Within DFT (r2SCAN), CuGeS₇Y₃(101̄0) surface (space group P6₃, #173) is found to have a surface formation energy of 0.67 J/m^2.

B₅CoTa₃(112̄3) surface (space group P6̄2c, #190) (no spin) was studied in DFT (r2SCAN), where its surface formation energy equals 3.15 J/m^2.

MgPPd(111) surface (space group F4̄3m, #216) was studied in DFT (r2SCAN), where its surface formation energy equals 0.73 J/m^2.

CuNa₃O₁₂Ta₄(112) surface (space group P4̄m2, #115) was studied in DFT (r2SCAN), where its surface formation energy equals 1.33 J/m^2.

Within DFT (r2SCAN), the (213) surface of Zr4Ta5Os2Al (space group Amm2) is found to have a surface formation energy of 2.53 J/m^2.

Within DFT (r2SCAN), the (021) surface of Co3Ni (space group Pmma) is found to have a surface formation energy of 2.42 J/m^2.

BHf₆Sb₂(101̄0) surface (space group P6̄2m, #189) was studied in DFT (r2SCAN), where its surface formation energy equals 1.68 J/m^2.

Hf₃P(113) surface (space group Cmcm, #63) was studied in DFT (r2SCAN), where its surface formation energy equals 2.13 J/m^2.

Be₂Ni₂RuZr(001) surface (space group Cmmm, #65) (no spin) was studied in DFT (r2SCAN), where its surface formation energy equals 2.53 J/m^2.

Within DFT-PBEsol, Al₃CoNi₂Y₃(112̄0) surface (space group P6̄2m, #189) (no spin) is found to have a surface formation energy of 1.54 J/m^2.

Within DFT (r2SCAN), OSc₆Tl₂(111) surface (space group Fm3̄m, #225) is found to have a surface formation energy of 1.06 J/m^2.

Within DFT (r2SCAN), Ga₃Hf₂Lu₂N₃Ti₂(021) surface (space group Cmc2₁, #36) is found to have a surface formation energy of 1.79 J/m^2.

Within DFT (r2SCAN), B₂SiTa₃W₂(310) surface (space group I4cm, #108) is found to have a surface formation energy of 3.27 J/m^2.

Within DFT (r2SCAN), Be₂CoHoNi₂(221) surface (space group Cmmm, #65) is found to have a surface formation energy of 2.21 J/m^2.

Al₃IrNi₂Y₃(101̄0) surface (space group P6̄2m, #189) (no spin) was studied in DFT (r2SCAN), where its surface formation energy equals 1.55 J/m^2.